DFT results

Cl substituting for O (4-fold site) in Na4MoN2O2 in P-1 (1 in 8) was studied in GGA-PBEsol (remark: doubtful), where its calculated maximum gap around the Fermi energy equals 1.364 eV.
Within HSE, a zirconium dopant on a lanthanum site in La2Ir3CoSi4 in P-4m2 (1 in 6) is found to have a ΔE_sub of 0.59 eV.
A tin dopant on a germanium site in ScNi9Ge2 in P4/mmm (1 in 8) was studied in GGA-PBEsol, where its average DOS within approximately ±0.4 eV of the Fermi level equals 0.809 states/eV per atom.
The (100) surface of Mg8Bi in I4/mmm (4.9 Å film) was studied in DFT-LDA, where its work function φ equals 3.61 eV.
Within r2SCAN+rVV10, the (11-20) surface of HfCo2P2 in P-3m1 (12.7 Å film) is found to have an average DOS within approximately ±0.2 eV of the Fermi level of 0.784 states/eV per atom.
SrMo15 in R-3m (close pair) was studied in rev-vdW-DF2 (remark: doubtful: it includes the strain energy of another functional's geometry), where its pair interaction energy (negative = attractive) equals -0.686 eV.
Within LDA+U, a titanium dopant on an antimony site in KSbO3 in Fd-3m (1 in 8) is found to have a net spin magnetic moment per cell of 1 Bohr magnetons and a maximum site-projected spin moment of 0.123 Bohr magnetons.
Within GGA-PBEsol, Fe2MnGeN in I4/mcm (remark: not the ground state) is found to have a K_0 of 243 GPa.
Within r²SCAN, an iron dopant on an indium site (next to 2 N and 2 P) in In3NP2 in I-4m2 (1 in 15) is found to have a ΔE_sub of 0.89 eV.
PdAgZn2 in P4/mmm was studied in GGA-PBEsol, where its ΔH_f equals -0.31 eV atom⁻¹.
Within r²SCAN, Ti3Rh4Au in R-3m is found to have an average DOS within approximately ±0.2 eV of the Fermi level of 0.685 states/eV per atom.
Within HSE, a neutral nickel-on-sulfur antisite defect (next to 4 Co) in Co4NiVS8 in R3m (28-atom cell) is found to have a net spin magnetic moment per cell of 6 Bohr magnetons and a maximum site-projected spin moment of 2.308 Bohr magnetons.
Within GGA-PBEsol, Tl substituting for In in MgRh3In2 in P4/mmm (1 in 8) is found to have an average DOS within approximately ±0.4 eV of the Fermi level of 0.294 states/eV per atom.
Within vdW-DF-cx, the (110) surface of YScAgCu in P4mm (4.8 Å film) (remark: doubtful: it includes the strain energy of another functional's geometry) is found to have a surface energy σ of 1.46 J m⁻².
ZrTa3Nb4 in P4/mmm was studied in HSE, where its average DOS within approximately ±0.4 eV of the Fermi level equals 1.242 states/eV per atom.
P substituting for N (next to 6 Mo) in Ti2Mo6CN3 in C2 (1 in 9) was studied in r²SCAN, where its average DOS within approximately ±0.4 eV of the Fermi level equals 0.476 states/eV per atom.
Within r²SCAN, Al substituting for As in Zr3CAs in Cmcm (1 in 6) is found to have a lattice parameter a of 3.516 Å, a cell parameter along the b axis of 11.26 Å, a cell length c of 8.807 Å, a mean dopant-site bond length (CN = 8) of 2.871 Å and a relative variation of the volume per atom of 0.792 %.
A gallium dopant on a tantalum site in rhombohedral Ba2BiTaO6 (1 in 4) was studied in r²SCAN, where its ΔE_sub equals 6.70 eV.
The (100) surface of TiVGe in Pnma (6.6 Å film) was studied in GGA-PBEsol (remark: doubtful: the cells may be in different spin or electronic states, so their differences needn't come from the stated change), where its average DOS within approximately ±0.2 eV of the Fermi level equals 0.953 states/eV per atom.
A tantalum dopant on a calcium site (site 2 of 3) in Ca2MgAg3 in P-3m1 (1 in 12) was studied in GGA-PBEsol, where its average DOS within approximately ±0.4 eV of the Fermi level equals 0.548 states/eV per atom.
Within PET-OMat-S (machine-learned potential), the (11-20) surface of SrGa5 in P6/mmm (4.6 Å film) is found to have a surface energy σ of 0.49 J m⁻².
The (10-10) surface of YSc2S3 in P-3m1 (12.9 Å film) was studied in HSEsol+SOC (remark: doubtful: it includes the strain energy of another functional's geometry), where its surface energy σ equals 1.25 J m⁻².
Within GGA-PBEsol, WIr8 in I4/mmm is found to have a K_0 of 380 GPa.
Within HISS, the (100) surface of AgZn2GaS4 in I-42m (5.5 Å film) is found to have a calculated minimum vertical band gap of 3.131 eV.